A complex of a Si-site vacancy and substitutional Ge on the Si site (V_Si–Ge_Si) in 4H-SiC (on the hexagonal site of Si and the hexagonal site of Si, net spin 3 μB at charge -1 and 2 μB at charge -2, in a metastable form at charge -2) was studied in DFT-r2SCAN (remark: the spin is unsure; the pair isn't bound at some charges), where its configuration coordinate displacement ΔQ for the -1/-2 transition equals 0.73 amu^½ Å and its maximum atomic displacement between charge states -1 and -2 equals 0.06 angstrom. Within DFT-r2SCAN, a complex of the Na interstitial and substitutional Hf on the Si site (Naᵢ–Hf_Si) in low quartz (SiO₂) (net spin 0 μB at charge +1 and 1 μB at charge 0) (remark: one charge is never the lowest (negative U)) is found to have a configuration coordinate displacement ΔQ for the +1/0 transition of 4.51 amu^½ Å and a maximum atomic displacement between charge states +1 and 0 of 0.39 angstrom. A complex of the Mn interstitial and Ga at a substitutional site (Mnᵢ–Ga_Si) in Si (net spin 5 μB at charge +1 and 4 μB at charge 0) was studied in HISS, where its configuration coordinate displacement ΔQ for the +1/0 transition equals 1.10 amu^½ Å and its maximum atomic displacement between charge states +1 and 0 equals 0.07 angstrom. Na on Ga's site in zinc-blende GaAs (F-43m) (net spin 1 μB at charge -1 and 0 μB at charge -2) was studied in DD-r²SCAN, where its configuration coordinate displacement ΔQ for the -1/-2 transition equals 4.57 amu^½ Å and its maximum atomic displacement between charge states -1 and -2 equals 0.39 angstrom. Substitutional Zn on the Y site (Zn_Y) in cubic Y₂O₃ (Ia3̄) (on the Y site with 6 O neighbours at a mean 2.28 Å, net spin 3 μB at charge +2 and 2 μB at charge +1, in a metastable form at charge +2) was studied in DFT-HSE06 (remark: the same atoms are lower as another defect), where its configuration coordinate displacement ΔQ for the +2/+1 transition equals 2.67 amu^½ Å and its maximum atomic displacement between charge states +2 and +1 equals 0.19 angstrom.